DFT-r2SCAN predicts that CuCoW2 (space group Pmm2) has a density of states within about 0.2 eV of the Fermi level of 0.727 states/eV per atom, a mean Fermi velocity of 3.540 10⁵ m/s, a Drude plasma energy (mean over directions) of 4.898 eV and a resistivity times mean free path, ρλ (mean over directions) of 8.847 10⁻¹⁶ Ω m².

DFT-HSE06 predicts that Pb2GeSi2 (space group R-3m) (lattice parameters set to Sn2GeSi2 values) (remark: doubtful: a control may not isolate what it is meant to, or may not be quite as described) has a density of states within about 0.2 eV of the Fermi level of 0.181 states/eV per atom.

MN15-L predicts that NiPt2Ir (space group Pmmm) has a density of states within about 0.2 eV of the Fermi level of 1.547 states/eV per atom, a mean Fermi velocity of 2.526 10⁵ m/s, a spin polarisation near the Fermi level of 5.01 % and a largest spin moment on one atom of 0.120 μB.

DFT-r2SCAN gives SnSi6C (space group P3m1) a density of states within about 0.2 eV of the Fermi level of 0.140 states/eV per atom.

BLYP predicts that Y4C2SbAs (space group P-6m2) has a density of states within about 0.2 eV of the Fermi level of 0.315 states/eV per atom.

MVS gives WNb (space group Fd-3m) (-3% uniaxial deformation along [001], cell otherwise fixed) a density of states within about 0.2 eV of the Fermi level of 0.626 states/eV per atom and a mean Fermi velocity of 7.308 10⁵ m/s.

DFT-HSE06 gives V2NbTaC3 (space group R3m) a density of states within about 0.2 eV of the Fermi level of 0.259 states/eV per atom.

GAM predicts that MoTa4Ti (space group C2/m) (+1.5% uniaxial deformation along [100], cell otherwise fixed) has a density of states within about 0.2 eV of the Fermi level of 1.288 states/eV per atom.

r²SCAN-L gives GaZn3Ca (space group I4mm) (lattice parameters set to SrZn3Ga values) a density of states within about 0.2 eV of the Fermi level of 0.415 states/eV per atom.

DFT (LDA) gives InCu2 (space group C2/c) (biaxially strained by +1.2% in the (010) plane) a density of states within about 0.2 eV of the Fermi level of 0.279 states/eV per atom.

DFT-r2SCAN predicts that SnCuNiRh (space group F-43m) (lattice parameters set to RhNiCuGa values) (remark: doubtful: the cells may be in different spin or electronic states, so their differences needn't come from the stated change) has a density of states within about 0.2 eV of the Fermi level of 0.481 states/eV per atom, a mean Fermi velocity of 5.387 10⁵ m/s, a spin polarisation near the Fermi level of 2.08 % and a largest spin moment on one atom of 0.145 μB.

DFT-PBEsol gives CdGaAsO (space group R3m) a density of states within about 0.2 eV of the Fermi level of 0.106 states/eV per atom.